First-principles data

## 4H-SiC, Pt substitutional on Si, 4H polytype, charge -2, spin 1, on the hexagonal site of Si, about C3v symmetry, nucleus: Si with 4 C at 1.82 to 1.91 Å, 3.1 Å from the atom with the most spin, mean of 3 alike
hybrid DFT (HSE06) results
remark: the ground state is unsure; the isotropic part lacks core polarization
²⁹Si principal hyperfine coupling constant (smallest in magnitude): 3.79 MHz
²⁹Si A-tensor principal component of second-largest magnitude: 4.70 MHz
²⁹Si HF tensor principal value Aii (largest in magnitude): 5.23 MHz